PBEsol+SOC gives PtIr2Cu3 in P-6m2, hexagonal (same cell size and shape as PtNi2Cu3) an electronic density of states near the Fermi level (within about 0.2 eV) of 0.900 states/eV per atom.
r²SCAN predicts that D019 WCo3 in P63/mmc (+3% biaxial strain in the (10-10) plane) has an electronic density of states near the Fermi level (within about 0.2 eV) of 0.531 states/eV per atom, a spin polarization ratio near the Fermi energy of 3.83 %, a largest on-site spin moment of 1.000 μB, a strain energy of 30.25 meV atom⁻¹ and an avg. in-plane stress (+ = tension) of 13.69 GPa.
HLE17 predicts that InAlBi2 in R3m, rhombohedral has an electronic density of states near the Fermi level (within about 0.2 eV) of 0.043 states/eV per atom.
r²SCAN gives PtNiCoAl3 in P4mm, tetragonal an electronic density of states near the Fermi level (within about 0.2 eV) of 0.439 states/eV per atom.
r2SCAN-L gives In3SbSe2 in I4/mmm (+0.8% uniaxial strain along [110]) an electronic density of states near the Fermi level (within about 0.2 eV) of 0.319 states/eV per atom, a strain energy of 0.236 meV atom⁻¹ and a uniaxial stress (+ tensile, − compressive) of 0.523 GPa.
GGA-PBEsol gives Cu3Sn in I4/mmm, tetragonal an electronic density of states near the Fermi level (within about 0.2 eV) of 0.239 states/eV per atom, an average electron speed at the Fermi level of 9.839 10⁵ m/s, a directionally averaged bare plasma frequency of 7.684 eV, an unscreened plasma energy in the basal plane of 7.796 eV, a free-carrier plasma energy in the c direction of 7.454 eV and an orientationally averaged ρλ figure of merit of 9.158 10⁻¹⁶ Ω m².
LDA gives Rh2Cu3 in I4/mmm an electronic density of states near the Fermi level (within about 0.2 eV) of 1.422 states/eV per atom and a largest on-site spin moment of 0.000 μB.
optB86b-vdW gives Ir2NiGa in P4/mmm an electronic density of states near the Fermi level (within about 0.2 eV) of 0.827 states/eV per atom and an average electron speed at the Fermi level of 3.234 10⁵ m/s.
r²SCAN predicts that Rh2Al2Sn in P-3m1, trigonal has an electronic density of states near the Fermi level (within about 0.2 eV) of 0.396 states/eV per atom.
revTPSS predicts that CaTiNbIr2 in I-4m2 has an electronic density of states near the Fermi level (within about 0.2 eV) of 0.610 states/eV per atom.
GGA-PBEsol gives NaCl-type gallium telluride (-1% [111] uniaxial strain) an electronic density of states near the Fermi level (within about 0.2 eV) of 0.388 states/eV per atom, an average electron speed at the Fermi level of 11.73 10⁵ m/s, a strain energy of 0.312 meV atom⁻¹ and a uniaxial stress (+ tensile, − compressive) of -0.447 GPa.
r2SCAN+D3(BJ) gives Ti3N2 in R-3c, rhombohedral (same cell size and shape as Zr3N2) an electronic density of states near the Fermi level (within about 0.2 eV) of 0.576 states/eV per atom.
r2SCAN+D3(BJ)-ATM gives ScZrRhCu in F-43m (at 6 GPa) an electronic density of states near the Fermi level (within about 0.2 eV) of 0.664 states/eV per atom and an average electron speed at the Fermi level of 4.333 10⁵ m/s.
SOGGA11 gives Zr5Ga in Cmmm, orthorhombic (remark: doubtful: the average over energy may be far from the value at the Fermi level itself, and can even change the other way) an electronic density of states near the Fermi level (within about 0.2 eV) of 1.137 states/eV per atom.
r²SCAN predicts that MgScPdIn in F-43m, cubic has an electronic density of states near the Fermi level (within about 0.2 eV) of 0.490 states/eV per atom, an average electron speed at the Fermi level of 6.217 10⁵ m/s, a directionally averaged bare plasma frequency of 5.408 eV and an orientationally averaged ρλ figure of merit of 11.38 10⁻¹⁶ Ω m².
HSE03 predicts that La2NiTe in R-3m (on the lattice of La2PtTe) has an electronic density of states near the Fermi level (within about 0.2 eV) of 0.412 states/eV per atom and an average electron speed at the Fermi level of 2.360 10⁵ m/s.
WC predicts that VH in Cccm (on the lattice of TaH) has an electronic density of states near the Fermi level (within about 0.2 eV) of 0.516 states/eV per atom and an average electron speed at the Fermi level of 3.028 10⁵ m/s.
r2SCAN+D3(BJ) predicts that VSnSSe3 in Cm, monoclinic has an electronic density of states near the Fermi level (within about 0.2 eV) of 0.273 states/eV per atom, a spin polarization ratio near the Fermi energy of 56.85 % and a largest on-site spin moment of 1.310 μB.
rSCAN predicts that MoSi in P4/nmm, tetragonal has an electronic density of states near the Fermi level (within about 0.2 eV) of 0.337 states/eV per atom and an average electron speed at the Fermi level of 4.449 10⁵ m/s.
rev-vdW-DF2 predicts that SrRuSi3 in I4mm (on the lattice of SrRuGe3) has an electronic density of states near the Fermi level (within about 0.2 eV) of 0.579 states/eV per atom.
r²SCAN predicts that V2TaSn in Cmcm, orthorhombic ((001) plane strained biaxially by -2.25%) has an electronic density of states near the Fermi level (within about 0.2 eV) of 0.818 states/eV per atom, a strain energy of 16.72 meV atom⁻¹ and an avg. in-plane stress (+ = tension) of -7.409 GPa.
GGA-PBEsol gives WCu5 in P-62m (on the lattice of WRu5) an electronic density of states near the Fermi level (within about 0.2 eV) of 0.431 states/eV per atom, a directionally averaged bare plasma frequency of 2.604 eV, an unscreened plasma energy in the basal plane of 2.467 eV, an orientationally averaged ρλ figure of merit of 23.04 10⁻¹⁶ Ω m², an in-plane ρ0 × λ (⊥ c) of 28.32 10⁻¹⁶ Ω m² and a c-axis resistivity–mean free path product of 16.78 10⁻¹⁶ Ω m².
HSEsol gives La3Ga2 in I4/mmm, tetragonal ((001) plane strained biaxially by -3%) (remark: doubtful: it relaxed to a cell whose proportions differ from the given one's by over 8%) an electronic density of states near the Fermi level (within about 0.2 eV) of 0.853 states/eV per atom, a strain energy of -8.913 meV atom⁻¹ and an avg. in-plane stress (+ = tension) of 0.961 GPa.
GGA-PBEsol predicts that cadmium selenide (CdSe) in P3121, trigonal (remark: doubtful: the cell may not be fully relaxed) has an electronic density of states near the Fermi level (within about 0.2 eV) of 0.011 states/eV per atom.
GGA-PBEsol predicts that CuAl2-type iron digermanide has an electronic density of states near the Fermi level (within about 0.2 eV) of 0.494 states/eV per atom, a spin polarization ratio near the Fermi energy of -25.83 % and a largest on-site spin moment of 1.181 μB. When FeGe2 (I4/mcm) is measured, the ordered moment is 1 μB (for Fe, 4.2 K, approximate).
LDA predicts that NiPdZn5 in P4/mmm, tetragonal has an electronic density of states near the Fermi level (within about 0.2 eV) of 0.387 states/eV per atom.
r²SCAN predicts that W3VCN in Imm2, orthorhombic ((010) plane strained biaxially by +1.5%) has an electronic density of states near the Fermi level (within about 0.2 eV) of 0.385 states/eV per atom, a strain energy of 11.90 meV atom⁻¹ and an avg. in-plane stress (+ = tension) of 10.50 GPa.
r2SCAN+D3(BJ)-ATM+SOC predicts that Sb4AlN5 in I-4m2 has an electronic density of states near the Fermi level (within about 0.2 eV) of 0.346 states/eV per atom.
OFR2 gives AuInSb in P3m1, trigonal (remark: doubtful: it relaxed to a cell whose proportions differ from the given one's by over 8%) an electronic density of states near the Fermi level (within about 0.2 eV) of 0.525 states/eV per atom and an average electron speed at the Fermi level of 9.894 10⁵ m/s.
r²SCAN gives SnGe in F-43m, cubic ((001) plane strained biaxially by +4.5%) an electronic density of states near the Fermi level (within about 0.2 eV) of 0.048 states/eV per atom, a strain energy of 30.90 meV atom⁻¹ and an avg. in-plane stress (+ = tension) of 3.536 GPa.
GGA-PBEsol predicts that GaSnSb in P-3m1, trigonal has an electronic density of states near the Fermi level (within about 0.2 eV) of 0.051 states/eV per atom, an isotropic shear modulus μ (Hill approximation) of 23.87 GPa, a VRH Young's modulus of 61.01 GPa, an elastic stiffness coefficient c11 of 78.42 GPa, an elastic stiffness coefficient c12 of 29.21 GPa and an elastic stiffness coefficient c13 of 26.96 GPa.
r2SCAN+SOC predicts that CaCu2Si in R-3m, rhombohedral has an electronic density of states near the Fermi level (within about 0.2 eV) of 0.322 states/eV per atom and an average electron speed at the Fermi level of 7.096 10⁵ m/s.